DFT results

Q: What does r2SCAN ΔSCF on r2SCAN+rVV10 geometries give for an N atom (bonded to 2 C and Si; one of 2 alike) of intact adsorbed SiMe2(NMe2)2 on (0001) face of ruthenium with 25% of its hcp hollows filled by oxygen in a 2×2 superstructure (0.99 nm⁻² coverage) (remark: not checked against measurements)?
A: The N 1s CLS (reference: N bonded to 2 C and Si in gaseous BDMADMS, adsorbate-free surface WF added) is -0.03 eV, the initial-state part of the N 1s shift (relative to N bonded to 2 C and Si in gaseous SiMe2(NMe2)2, after adding the adsorbate-free surface's work function) is 2.01 eV and the final-state (screening) part of the N 1s shift (relative to N bonded to 2 C and Si in gaseous SiMe2(NMe2)2, after adding the adsorbate-free surface's work function) is -2.04 eV.